First-principles data

gaseous MoBr2(CO)4⁻ (doublet, anion of: dibromotetracarbonylmolybdenum) was studied in ωB97X-D3(BJ), where its smallest carbon–molybdenum–carbon angle equals 86 ° and its max. bond angle C-Mo-C equals 175 °.